DFT results

We ran DFT-r2SCAN on tetragonal Br5 Cs3 Zn1 [I4/mcm] and found that its formation energy per atom is -1.87 eV per atom.